First-principles data

- clean Si(001)-2×1 whose outermost atomic layer is As, reaction N (adatom) + As (top layer) → N (top layer) + As (adatom) (an adatom's exchange into the top layer), A = 2.36 nm² per surface cell: r²SCAN+rVV10 zero-point correction to the activation barrier (from an intermediate) -0.02 eV, zero-point correction to the reaction energy 0.02 eV
- a-Ga-Zn-O (cation ratio Ga:Zn = 2:1), O atom (bonded to 2 Ga and 2 Zn; 3.69 Å from the defect) at interstitial H (charge -1; as a hydroxyl; nearest metals Ga at 2.5 Å, Ga at 2.5 Å, Zn at 2.9 Å, Ga at 3.0 Å and Ga at 3.2 Å): r2SCAN meta-GGA (remark: such values missed their lab check; a learned potential made the glass; metals trap two of the electrons, and in HSE06 such forms are almost never as stable as charge +1; includes a lasting rearrangement of the glass) quadrupole coupling C_Q of ¹⁷O -3.16 MHz, field-gradient asymmetry η 0.59
- Ti(OiPr)4 adsorbed on Ge(100)-(2×1), with one H on each dimer atom, adsorbed as the whole molecule, 0.39 per square nanometre: r²SCAN+rVV10 deformation energy of the surface 0.01 eV, deformation energy of the adsorbate 0.02 eV, interaction energy of the deformed adsorbate and surface -0.77 eV, nonlocal dispersion term of the adsorption energy -0.59 eV
- gas-phase reaction SnH2(OH2) → SnH2 + H2O: a collision-limit estimate on CCSD(T)//PBE0-D3(BJ) (remark: not checked against measurements) log10 of an upper bound on the high-pressure rate constant in s⁻¹ (200 °C) 11.1, log10 of an upper bound on the high-pressure rate constant in s⁻¹ (300 °C) 11.9, log10 of an upper bound on the high-pressure rate constant in s⁻¹ (400 °C) 12.5